A neutral tungsten-on-zirconium antisite (W_Zr) (site 3 of 3) in Zr3W3Al2C4 (P3m1, trigonal) (cell size N_atoms = 48) was studied in HISS, where its average DOS within approximately ±0.4 eV of the Fermi level equals 0.329 states/eV per atom. Within r²SCAN, a substitutional arsenic impurity at the nitrogen site (As_N) (site 1 of 4) in Ga2Al5N7 (Imm2, orthorhombic) (14.3% As doping) is found to have a cell parameter a of 3.178 angstrom, a length of lattice vector b of 23.17 angstrom, a unit cell dimension c of 4.510 angstrom, an average nearest-neighbor distance at the 4-coordinate dopant site of 2.384 angstrom and a change in average atomic volume of 10.93 %. the Sc2Co3Al (10-10) surface (P6_3/mmc, hexagonal) (slab thickness = 4.3 Å) was studied in r²SCAN (remark: doubtful: the reference from which the result counts may be unsound), where its surface energy σ equals 1.69 J/m^2. Within GGA-PBEsol, the Cd2HgTe3 (010) surface (Imm2, orthorhombic) (slab thickness = 13.8 Å) is found to have an ionization potential (IP) of 5.04 eV. Mg2PtSn (P4/mmm) was studied in DFT-LDA (remark: without LO-TO splitting), where its highest phonon wavenumber at q = 0 (without LO–TO splitting) equals 283 cm⁻¹. Within r²SCAN, a substitutional nickel impurity at the cobalt site (Ni_Co) in CoWP2 (P6_3/mmc, hexagonal) (site fraction 1/8) is found to have an average DOS within approximately ±0.4 eV of the Fermi level of 0.370 states/eV per atom. GaAlPAs (Cm, monoclinic) was studied in GFN1-xTB (tight binding), where its average volume per atom equals 22.2 Å³ per atom. Within HISS, Ti2CoNi2Si4 (P3m1, trigonal) is found to have an average DOS within approximately ±0.4 eV of the Fermi level of 0.205 states/eV per atom. the VMo3 (110) surface (Fm-3m, cubic) (slab thickness = 4.4 Å) was studied in HSE, where its calculated band-gap energy equals 0.00 eV. Within PBEsol+D3(BJ), a substitutional arsenic impurity at the selenium site (As_Se) in Cd4SSeTe2 (I-42m, tetragonal) (site fraction 1/4) (remark: doubtful: the moment doesn't fit the electron count, so bands are partly filled on this k-mesh) is found to have a calculated largest energy gap near the Fermi level of 0.270 eV and a calculated energy separation between the highest filled and lowest empty states of 0.000 eV. Within r²SCAN, the (0001) surface of MnPt3 (P63/mmc) (6.7 Å film) is found to have an average nearest-neighbor distance ⟨d_NN⟩ of 2.735 angstrom, a film thickness (nucleus to nucleus) of 4.661 angstrom and a minimum nearest-neighbour distance of 2.714 angstrom. A (110)-oriented film of CaYPt2 (thickness ≈ 10 Å, indices referred to the ordered cell, Ba substituted for the outermost Ca) was studied in HSE, where its average DOS within approximately ±0.2 eV of the Fermi level equals 0.397 states/eV per atom. Within vdW-DF, the Co4ZnAl5 (110) surface (P4/mmm, tetragonal) (slab thickness = 8.0 Å) (remark: doubtful: it includes the strain energy of another functional's geometry) is found to have a surface energy σ of 1.56 J/m^2. A neutral P interstitial in Rb2PdP2 (Cmcm) (30-atom cell, from the pure elements) was studied in GGA-PBEsol, where its ΔE_f equals 0.45 eV. A neutral Pd vacancy (14-fold site) in Pd3Au2In2 (R-3m) (28-atom cell, from the pure elements) was studied in HSE (remark: doubtful: it includes the strain energy of another functional's geometry), where its ΔE_f equals 1.40 eV. A substitutional vanadium impurity at the titanium site in tetragonal PbTiO3 (P4mm, tetragonal) (12.5% V doping) was studied in r²SCAN (remark: doubtful: differences from other cells or methods may come from unequal k-meshes, smearings or other settings), where its highest spin moment of any atom equals 0.751 Bohr magnetons. Within PET-OMAD-S (machine-learned potential), BaIr2BAs (I4mm, tetragonal) is found to have a bulk modulus of 91 GPa. K replacing Rb (4-fold site) in Rb2PdO2 (rubidium palladium oxide) (#36) (1 out of 12) was studied in HSE, where its cell parameter a equals 3.177 angstrom, its length of lattice vector b equals 11.40 angstrom, its unit cell dimension c equals 10.10 angstrom, its average nearest-neighbor distance at the 4-coordinate dopant site equals 2.720 angstrom and its change in average atomic volume equals -0.850 %. Within HSE, Sn substituting for Sb in In5AsSb4 (I-4) (1 in 12) is found to have a calculated energy separation between the highest filled and lowest empty states of 0.000 eV. the CaZnAs (010) surface (C2/m, monoclinic) (slab thickness = 8.4 Å) was studied in HSE, where its calculated minimum direct energy gap equals 1.209 eV. Within r2SCAN+rVV10, a substitutional hafnium impurity at the scandium site (Hf_Sc) in L21 ScNi2Ga (site fraction 1/8) is found to have an average DOS within approximately ±0.4 eV of the Fermi level of 0.621 states/eV per atom. The (010) surface of Y3FeAg (P21/m) (5.7 Å film) was studied in GGA-PBEsol, where its surface energy σ equals 1.11 J/m^2. Within GGA-PBEsol, Zr3ZnO (Cmcm, orthorhombic) is found to have an elastic-constant Debye temperature T_D of 425.2 K. Within r²SCAN, a substitutional aluminum impurity at the tin site (Al_Sn) in TiSn3S7Se (R3m, rhombohedral) (site fraction 1/6) is found to have a substitution energy of -0.78 eV. Neutral interstitial lithium (Li_i) in Ca3CuRhO6 (C2/c, monoclinic) (cell size N_atoms = 44) was studied in GGA-PBEsol, where its highest spin moment of any atom equals 0.450 Bohr magnetons. A substitutional indium impurity at the gallium site (In_Ga) (site 4 of 7) in Ga7AlP2As6 (R3m, rhombohedral) (site fraction 1/21) was studied in HSE (remark: doubtful: it includes the strain energy of another functional's geometry), where its substitution energy equals 0.26 eV. Within GGA-PBEsol, a substitutional zinc impurity at the platinum site (Zn_Pt) (next to 3 Ga, 4 Pt and 4 Y) in Y2Pt4InGa (P-3m1, trigonal) (25% Zn doping) is found to have an average DOS within approximately ±0.4 eV of the Fermi level of 0.429 states/eV per atom. Within r²SCAN, Cu3VSSe3 (R3m, rhombohedral) is found to have an E_f of -0.62 eV/atom. Cu3ZnAl2 (Imma) was studied in HSE, where its calculated band-gap energy equals 0.00 eV. A neutral fluorine vacancy defect (Vac_F) in PbCo2F6 (P-31m, trigonal) (cell size N_atoms = 27) was studied in HSE, where its calculated largest energy gap near the Fermi level equals 1.818 eV, its calculated energy separation between the highest filled and lowest empty states equals 1.818 eV, its net magnetic moment of the simulation cell (spin only) equals 17 Bohr magnetons and its highest spin moment of any atom equals 2.787 Bohr magnetons. orthorhombic W2C was studied in GGA-PBEsol, where its average DOS within approximately ±0.4 eV of the Fermi level equals 0.482 states/eV per atom. Mn5Si3-type V5Si3 was studied in DFT-LDA, where its average DOS within approximately ±0.4 eV of the Fermi level equals 0.971 states/eV per atom and its highest spin moment of any atom equals 0.000 Bohr magnetons.